crystal & symmetry & case & observed & functional & remark & result \\
\hline
As$_2$S$_5$ & Fdd2, No. 43 & - & - & r2SCAN+rVV10 & - & net spin moment 0.00 μ_B/atom \\
CsAgI$_2$ & I4/mcm, No. 140 & - & - & r2SCAN meta-GGA & - & cell volume per atom 40.5 Å³ per atom \\
Cu$_2$Ru$_2$O$_5$ & C2, No. 5 & - & - & r2SCAN meta-GGA & - & formation energy per atom -0.90 eV/atom \\
Zr & Fmmm, No. 69 & treated as non-magnetic & Zr (P63/mmc): density 6490 kg/m³ (343 K); Zr (hcp, P63/mmc): cohesive energy 146 kcal/mol (heat of sublimation) & r2SCAN meta-GGA & - & density ρ 6.49 g/cm3; atomisation energy per atom 5.58 eV/atom; N(E$_F$) 0.793 per eV per atom \\
Co$_2$IrSb & I-4m2, No. 119 & - & - & r2SCAN with spin-orbit coupling, self-consistent & - & MAE per unit volume K in r2SCAN with self-consistent spin-orbit coupling -2.78 MJ/m³; MCA energy per magnetic atom calculated self-consistently with r²SCAN -0.477 meV \\
AlNbO$_3$ & Pmn2$_1$, No. 31 & - & - & r2SCAN meta-GGA & - & cell volume per atom 10.5 Å³ per atom \\
Ca11La3Sm2O14 & P4mm & compare: mixture & - & PBEsol against the same mixture relaxed again & - & energy above the competing phase assemblage at the GGA-PBEsol level 12 meV per atom \\
CsMgCrF$_6$ & Imma, No. 74 & - & - & r2SCAN+U & the magnetic order is undecided & net spin moment 0.33 μ_B/atom \\
GaZrO$_4$ & P-1, No. 2 & - & - & r2SCAN meta-GGA & - & formation energy per atom -2.64 eV/atom \\
Re$_3$Tc$_3$MnB$_3$ & P6$_3$mc, No. 186 & - & - & r2SCAN meta-GGA & - & net spin moment 0.00 μ_B/atom \\
GeMo$_2$N$_4$ & Cm, No. 8 & - & - & r2SCAN meta-GGA & the magnetic order is undecided & net spin moment 0.00 μ_B/atom \\
Ni$_7$Fe$_{22}$O$_{40}$ & P2, No. 3 & - & - & r2SCAN+U & - & rigidity modulus 72 GPa; Young modulus 192 GPa \\